DFT results

Task: estimate the r2SCAN+rVV10 result for a parallel bilayer of GaS with its upper layer shifted 5/12 of the cell's long diagonal from AbbA AbbA stacking (under a vertical pressure of 4 GPa, sites lettered from the bottom, anions in capitals, AbbA BccB is at 1/3) (remark: not checked against measurements).
Answer: relative energy (enthalpy) with respect to AbbA BccB stacking 22.96 meV per unit cell, interlayer gap Δz between the interfacial atomic planes 2.818 Å and change in electrostatic potential from the bottom vacuum to the top vacuum -19.6 mV